Q: What does r2SCAN+rVV10 give for a full inhibitor layer of pivalic acid (bound by tBuCOOH + OH* → C5H9O2* + H2O) on a-HfO2 with a surface OH coverage of 6.7 per nm² (supercell area 1.19 nm², surface density 3.3 molecules per nm²) (remark: one patch of a glass that a learned potential made)?
A: The largest pinhole diameter after desorption of the least strongly bound molecule is 4.3 Å, the covered area fraction (van der Waals spheres) is 0.91, the maximum gap diameter, d_max is 1.8 Å and the mean h_top of the molecules, measured from the surface is 3.8 Å.

Q: What does r2SCAN+rVV10 give for a full inhibitor layer of 2,2,6,6-tetramethyl-3,5-heptanedione (enol) (bound by Hthd + NH2* → C11H19O2* + NH3) on amorphous Si3N4 with 4.3 NH2 and 4.3 NH per 100 Å² of surface (supercell area 1.16 nm², surface density 1.7 molecules per nm²) (remark: one patch of a glass that a learned potential made; the slab has a lower form; this layer may not form)?
A: The largest pinhole diameter after desorption of the least strongly bound molecule is 5.1 Å, the covered area fraction (van der Waals spheres) is 0.90, the maximum gap diameter, d_max is 1.4 Å and the mean h_top of the molecules, measured from the surface is 5.0 Å.

Task: estimate the r2SCAN+rVV10 result for a full inhibitor layer of 1,2,4-triazole (bound by triazole + OH* → C2H2N3* + H2O) on a-Al2O3 with a surface OH coverage of 7.2 per nm² (supercell area 1.11 nm², surface density 2.7 molecules per nm²) (remark: another form might fill its gaps; one patch of a glass that a learned potential made; sensitive to the site; some protons have moved; the slab has a lower form).
Answer: largest pinhole diameter after desorption of the least strongly bound molecule 6.7 Å, covered area fraction (van der Waals spheres) 0.54, maximum gap diameter, d_max 5.4 Å and mean h_top of the molecules, measured from the surface 2.0 Å

Q: What does r2SCAN+rVV10 give for a full inhibitor layer of methoxytrimethylsilane (bound by SiMe3(OMe) → SiC4H11O* + ½ H2) on clean W(110) (supercell area 1.48 nm², surface density 2.7 molecules per nm²) (remark: a molecule has in effect broken)?
A: The largest pinhole diameter after desorption of the least strongly bound molecule is 4.8 Å, the covered area fraction (van der Waals spheres) is 0.95, the maximum gap diameter, d_max is 1.2 Å and the mean h_top of the molecules, measured from the surface is 5.2 Å.

Q: What does r2SCAN+rVV10 give for a full inhibitor layer of pyrrole (bound by pyrrole → C4H4N* + ½ H2) on clean Cu(111) (supercell area 1.48 nm², surface density 4.0 molecules per nm²) (remark: the full layer is unfavourable at 200 °C and 100 Pa)?
A: The largest pinhole diameter after desorption of the least strongly bound molecule is 2.8 Å, the covered area fraction (van der Waals spheres) is 0.91, the maximum gap diameter, d_max is 2.5 Å and the mean h_top of the molecules, measured from the surface is 3.9 Å.

Task: estimate the r2SCAN+rVV10 result for a full inhibitor layer of aniline (bound by aniline → C6H6N* + H*, opening a bond of the surface) on a-SiO2 (4.1 Si-CH3/nm²) (supercell area 1.45 nm², surface density 2.8 molecules per nm²) (remark: one patch of a glass that a learned potential made; sensitive to the site; the slab may have a lower form; this layer may not form).
Answer: largest pinhole diameter after desorption of the least strongly bound molecule 4.7 Å, covered area fraction (van der Waals spheres) 0.73, maximum gap diameter, d_max 4.7 Å and mean h_top of the molecules, measured from the surface 4.1 Å